crystal; space group; case; functional; remark; result
hafnon (hafnium silicate); -; nitrogen dopant on an oxygen site complexed with a boron dopant on a silicon site, q = -1, S = 1/2, approximate Cs symmetry; DD-PBE0 on HSE06 geometries; -; "net spin on all the B atoms 0.00 electrons; net spin on all the Hf atoms 0.00 electrons; net spin on all the N atoms 0.88 electrons; net spin on all the O atoms 0.12 electrons; net spin on all the Si atoms 0.00 electrons"
h-boron nitride; P63/mmc, no. 194; carbon dopant on a boron site complexed with a beryllium dopant on a boron site, experimental lattice parameters, q = -1, S = 1/2, approximately Cs symmetry; r2SCAN on HSE06 geometries; -; "net spin on all the B atoms 0.38 electrons; net spin on all the Be atoms 0.01 electrons; net spin on all the C atoms 0.51 electrons; net spin on all the N atoms 0.10 electrons"
MgO; Fm-3m; B on Mg's site next to N on O's site, charge -1, spin 1/2, about Cs symmetry; DD-PBE0 on HSE06 geometries; this charge is never the stable one; "net spin on all the B atoms 0.68 electrons; net spin on all the Mg atoms 0.04 electrons; net spin on all the N atoms 0.05 electrons; net spin on all the O atoms 0.24 electrons"
3C-SiC; F-43m; B on Si's site next to B on Si's site, 3C polytype, charge -1, spin 1/2, about Cs symmetry; PBEsol on HSE06 geometries; -; "net spin on all the B atoms 0.06 electrons; net spin on all the C atoms 0.85 electrons; net spin on all the Si atoms 0.09 electrons"